Calculated properties

With r²SCAN+rVV10, we obtain for free-standing wz-GaN(10-10) (bulk space group P6_3mc, thickness of 6 cation layers) (adsorbate-free (2 × 1) surface unit cell) (remark: not checked against measurements) a surface stress along the 6.37 Å cell edge (tensile positive) of -1.96 N/m, a surface stress perpendicular to the 6.37 Å cell edge (tensile positive) of -1.14 N/m and a magnitude of the surface shear stress along the 6.37 Å cell edge of 0.00 N/m.